DFT results

Q: What does DFT-LDA give for Mo₂GaC MAX phase [P6₃/mmc, hexagonal] (ε_[0001] = -2.4%, uniaxial)?
A: The density of states within about 0.2 eV of the Fermi level is 0.568 states/eV per atom.

Q: What does HSE06 hybrid DFT give for NiAuAgSn2 [P3m1]?
A: The density of states within about 0.2 eV of the Fermi level is 0.253 states/eV per atom.

Q: What does EAM (force field) give for CoAg₄Cu₅ [P3m1, trigonal]?
A: The bulk modulus is 116 GPa.

Q: What does r2SCAN meta-GGA give for In2Al4As5Bi [P3m1]?
A: The bulk modulus is 63 GPa.

Task: estimate the rSCAN result for chalcopyrite lithium aluminum ditelluride.
Answer: mean electron mass 0.38 electron masses

Task: estimate the DFT-LDA result for HfZr₂N [Cmc2₁, orthorhombic] (biaxially strained by -3% in the (010) plane).
Answer: density of states within about 0.2 eV of the Fermi level 0.681 states/eV per atom

Q: What does GGA-PBEsol give for Zr₂PtNiSi₄ [Pm, monoclinic] (biaxially strained by +3% in the (100) plane)?
A: The volume is 16.0 Å³ per atom.

Task: estimate the PBEsol+DMFT result for BaPd₄O₈ [R-3m, rhombohedral].
Answer: calculated band gap 0.52 eV

Q: What does PET-MAD-S 1.6 (machine-learned potential) give for Pb₄Po₃Te [Pm-3m, cubic]?
A: The bulk modulus is 38 GPa.

Task: estimate the vdW-DF-cx result for titanium aluminium carbide 312 [P6₃/mmc, hexagonal].
Answer: density of states within about 0.4 eV of the Fermi level 0.323 states/eV per atom

Task: estimate the GGA-PBEsol result for TmMn₂Ge₂ [I4/mmm, tetragonal] (biaxially strained by +3% in the (110) plane).
Answer: volume 16.8 Å³ per atom

Q: What does N12 give for tetragonal perovskite strontium tin oxide (+3% biaxial strain parallel to (001), zero out-of-plane strain) (remark: doubtful)?
A: The hole mass (harmonic mean over directions) is 1.914 m_e.

Q: What does r2SCAN meta-GGA give for Cs2Sr2STe2 [C2/m]?
A: The mean distance from the Sr site to its first shell of neighbours is 2.787 Å.

Q: What does GGA-PBEsol give for Y6CP2S3 [C2/m] (+1.5% shear strain between [100] and [010])?
A: The calculated band gap is 0.00 eV.

Task: estimate the r²SCAN+SOC result for MgMn₂Rh₃ [P4/mmm, tetragonal].
Answer: calculated band gap 0.00 eV

Q: What does HSE06 hybrid DFT give for PtCu₂Al₃ [P-3m1, trigonal]?
A: The energy of formation is -0.58 eV per atom.

Q: What does HSE06 hybrid DFT give for HfTiGe2O8 [I-4] (-1.6% biaxial strain in the (001) plane)?
A: The onset of strong absorption (10 per μm) is 4.550 eV, the reflectance at 589 nm is 13.43 %, the refractive index at 589 nm is 2.157, the extinction coefficient at 589 nm is 0.000, the refractive index at 193 nm is 2.558 and the extinction coefficient at 193 nm is 0.644.

Task: estimate the HSE06 hybrid DFT result for V₃IrN [Pm-3m, cubic] (remark: doubtful: it includes the strain energy of another functional's geometry).
Answer: energy of formation -0.83 eV per atom

Task: estimate the r2SCAN meta-GGA result for Mg2CdS2Te [Cmc21] (+3% biaxial strain in the (001) plane).
Answer: energy relative to the unstrained cell 11.92 meV/atom and mean in-plane stress, positive in tension 2.376 GPa

Task: estimate the PET-OMAD-S (machine-learned potential) result for Zn₂Sn₄Se₅Te [P3m1, trigonal].
Answer: energy of formation -0.39 eV per atom

Q: What does GGA-PBEsol give for rubidium dibromoiodate [R-3m, rhombohedral] (ε_[0001] = +1.2%, uniaxial)?
A: The hole mass (harmonic mean over directions) is 1.907 m_e, the energy relative to the unstrained cell is 0.194 meV/atom and the uniaxial stress, positive in tension is 0.102 GPa.

Task: estimate the MACE-MPA-0 (machine-learned potential) result for Cu₃SbTe₄ [P-43m, cubic].
Answer: shear modulus (Hill average) 11.82 GPa, Young's modulus (Hill average) 32.59 GPa, elastic constant C11 56.17 GPa, elastic constant C12 38.82 GPa, elastic constant C44 14.55 GPa and Poisson's ratio (Hill average) 0.378

Q: What does GGA-PBEsol give for NiIr₂Cu₃ [Pmmm, orthorhombic]?
A: The volume is 12.2 Å³ per atom.

Task: estimate the PBE0-1/3 result for Cu2HgGeS3Se [Cm].
Answer: calculated smallest direct gap 2.383 eV